Calculated properties

Q: What does r2SCAN+rVV10 give for USnTe [No. 129]?
A: The magnetic moment is 0.00 μB/atom.

Q: What does DFT-r2SCAN give for Gd3InO6 [No. 148]?
A: The magnetic moment is 0.00 μB/atom.

Task: estimate the r2SCAN+U result for BiFeIn2O6 [No. 146].
Answer: magnetic moment 0.00 μB/atom

Task: estimate the DFT-r2SCAN result for FeB [No. 63].
Answer: magnetic moment 0.96 μB/atom
Experimentally, FeB (Pnma) has a saturation moment per atom of 0.56 μB (extrapolated to 0 K).

Q: What does r2SCAN+rVV10 give for AlCrS3 [Cmc21]?
A: The magnetic moment is 0.60 μB/atom.

Q: What does DFT-r2SCAN give for Yb(NH2)2 [No. 141]?
A: The magnetic moment is 0.02 μB/atom.

Task: estimate the DFT-r2SCAN result for Ce2(CN2)NCl [No. 65].
Answer: magnetic moment 0.29 μB/atom

Task: estimate the DFT-r2SCAN result for Gd2Sn2O7 [Fd-3m].
Answer: magnetic moment 0.00 μB/atom

Q: What does r2SCAN+U+rVV10 give for Tl3W2Cl9 [No. 194]?
A: The magnetic moment is 0.00 μB/atom.

Q: What does r2SCAN+U+rVV10 give for K2InMoF6 [No. 59]?
A: The magnetic moment is 0.30 μB/atom.

Q: What does r2SCAN+U give for ScWO4 [No. 65]?
A: The magnetic moment is 0.00 μB/atom.

Q: What does r2SCAN+U give for ScInCrF6 [No. 5]?
A: The magnetic moment is 0.44 μB/atom.

Task: estimate the DFT-r2SCAN result for KLi6IrO6 [No. 166].
Answer: magnetic moment 0.00 μB/atom

Task: estimate the DFT-r2SCAN result for infinite-layer SrCuO2 [No. 123].
Answer: magnetic moment 0.00 μB/atom

Q: What does r2SCAN+U give for Bi3MnO7 [No. 6]?
A: The magnetic moment is 0.00 μB/atom.

Task: estimate the r2SCAN+U result for Ni5O8 [No. 12].
Answer: magnetic moment 0.00 μB/atom

Q: What does r2SCAN+U+rVV10 give for RbTiBr3 [No. 2]?
A: The magnetic moment is 0.00 μB/atom.

Q: What does DFT-r2SCAN give for Heusler Ru2CrGe?
A: The magnetic moment is 0.00 μB/atom.

Q: What does DFT-r2SCAN give for K3Gd(BH4)6 [No. 14]?
A: The magnetic moment is 0.21 μB/atom.

Task: estimate the DFT-r2SCAN result for Ba2Ir3O8 [No. 12].
Answer: magnetic moment 0.00 μB/atom

Task: estimate the r2SCAN+U result for BiCr3(BO3)4 [No. 155].
Answer: magnetic moment 0.45 μB/atom

Task: estimate the r2SCAN+U result for Ca3ZnCoO6 [No. 15].
Answer: magnetic moment 0.00 μB/atom

Task: estimate the r2SCAN+U result for Ba3Ti2O6 [I4/mmm].
Answer: magnetic moment 0.13 μB/atom

Task: estimate the r2SCAN+U result for brownmillerite-type Ca2Cr2O5.
Answer: magnetic moment 0.00 μB/atom